At the one-shot HSE06 on r2SCAN+rVV10 orbitals and geometries level, a vacuum-separated ZrO2 (110) slab containing 6 cation planes and constructed from the tetragonal structure (space group P42/nmc) (indexed on a 3.6 × 3.6 × 5.2 Å cell, with 1 × (O replaced by 2 F) on each face per 26 Å² cell) (remark: not checked against measurements; it may have no barrier to the lower form; only metastable; the k-mesh can miss a band edge) shows an EA (bulk band edge, higher-vacuum-level surface) of 3.46 eV and an electron affinity from the bulk CBM at the surface with the lower vacuum level of 3.41 eV.

According to one-shot HSE06 on r2SCAN+rVV10 orbitals and geometries, an m-HfO2 (011) slab in vacuum (P21/c, 5 cation layers) (bare) (remark: not checked against measurements; the k-mesh can miss a band edge) has an EA (bulk band edge, higher-vacuum-level surface) of 1.99 eV and an electron affinity from the bulk CBM at the surface with the lower vacuum level of 1.41 eV.

At the one-shot HSE06 on r2SCAN+rVV10 orbitals and geometries level, an m-Hf0.5Zr0.5O2 (010) slab in vacuum (P21/c, 6 cation layers) (Hf and Zr in alternate planes, with 2 HF taken up on each face per 27 Å² cell) (remark: not checked against measurements; sensitive to the arrangement of H; the k-mesh can miss a band edge) shows an electron affinity from the bulk CBM, averaged over both surfaces of 2.87 eV.